Calculations on an H atom (of a hydroxyl; nearest O at 0.975 and 2.19 Å; its O has Zn at 2.05 Å (which has 4 O), In at 2.21 Å (5 O), In at 2.26 Å (4 O)) at interstitial H (charge -1; as a hydroxyl; nearest metals Zn at 2.5 Å, Zn at 2.6 Å, Zn at 2.6 Å, In at 2.7 Å and In at 2.8 Å) in a-In-Zn-O (cation ratio In:Zn = 2:1) with HSE06 on r2SCAN geometries (remark: such values missed their lab check, which had only other elements; a learned potential made the glass; it may ionize in a larger cell; metals trap two of the electrons, and in HSE06 such forms are almost never as stable as charge +1) yield a quadrupolar coupling C_Q(²H) of 0.273 MHz and an asymmetry parameter of the nuclear quadrupole interaction of 0.06. With optB86b-vdW on r2SCAN geometries, we obtain for aluminum diffusion by exchange with a vacancy in dinickel silicide (Ni2Si) [Pnma] (on Ni's site, paired with a vacancy of Ni, axes b < a < c) (remark: not checked against measurements) a vacancy–solute binding energy, positive for attraction of 0.20 eV. Calculations on a Ga atom (bonded to 4 O; 3.35 Å from the defect) at an O vacancy holding one H (charge -1; as H on metal; the missing O was bonded to 3 In and 1 Ga; nearest metals Ga at 1.5 Å, In at 2.4 Å, In at 2.4 Å, In at 2.5 Å and Ga at 3.6 Å) in a-In-Ga-O (cation ratio In:Ga = 1:1) with LAK on r2SCAN geometries (remark: such values missed their lab check; a learned potential made the glass; it may ionize in a larger cell; metals trap two of the electrons, and in HSE06 such forms are almost never as stable as charge +1) yield a ⁷¹Ga quadrupole coupling constant (C_Q) of 10.3 MHz. With PBE0-D3(BJ)/SMD//B3LYP-D4, we obtain for the aqueous cleavage of the Hf-O bond of Hf(OH)3-OHf(OH)3 (a cluster model of HfO2) by HF2⁻ (3 further explicit waters, etchant at 1 mol/L, a path on which the metal first binds the new group) (remark: this method missed its lab check; the metal has fewer neighbors than in many solids, so may react far more easily than its film; the metal may hold too few waters; ωB97M-V's barriers on metals are below measured ones; forms with a further bridge, which can be much lower, were left out) a ΔG‡(25 °C, largest rise from reactants or any earlier minimum) of 55.4 kJ mol⁻¹ and a decadic logarithm of the Eyring–Polanyi rate per bond in s⁻¹ at 25 °C with etchant at 1 mol dm⁻³ of 3.1. Calculations on a boron–antimony defect pair (BGe–SbSi) in zinc-blende Si0.5Ge0.5 (an ordered alloy, charge 0, C3v symmetry, local vibrational mode: the 2nd highest of 3) with RPBE at r2SCAN's lattice yield a harmonic frequency calculated in the 64-atom host supercell with one k-point of 507 1/cm. With r2SCAN on r2SCAN+rVV10 geometries, we obtain for an F atom (in C5H2F6O2; bonded to C; F-C 1.34 Å; one of 3 alike) of reacted hexafluoroacetylacetone (enol) (inserted into a surface Si-Si bond) on Si(100)-(2×1), with one F on each dimer atom (coverage 0.85 per nm²) (remark: other products may be lower) a ground-state Bader charge of F of -0.65 e, a Bader charge of F with the core hole (hole charge included) of 0.08 e, a Bader electrons gained by the adsorbate upon core-hole creation (overestimates the charge transfer) of 0.11 and a range (max − min) of F 1s shifts over like atoms in the initial-state approximation of 0.16 eV. With r2SCAN-D4//ωB97X-D3(BJ), we obtain for the gas-phase dissociative ionization e⁻ + Ru(acac)2(cod) → Ru(acac)(cod) + acac⁺ (rearranged) + 2 e⁻ (acac: acetylacetonato, cod: 1,5-cyclooctadiene) (remark: not checked against measurements) a thermochemical threshold at 0 K of 11.40 eV. Calculations on interstitial Ni in alpha-Al2O3 [R-3c] (charge +3, spin 1/2, about Ci symmetry) with DFT-HSE06 yield a combined contribution of all aluminum atoms to the net spin magnetisation of 0.00 electrons, a combined contribution of all nickel atoms to the net spin magnetisation of 0.81 electrons and a combined contribution of all oxygen atoms to the net spin magnetisation of 0.19 electrons.